Simulation summary

Ca on Ga's site in α-Ga2O3 in R-3c was studied in r²SCAN (remark: this charge state isn't settled), where its distance from the Ca atom to its nearest neighbour, O (charge +3) equals 2.11 Å and its displacement of the Ca atom from the lattice site (charge +3) equals 0.32 Å.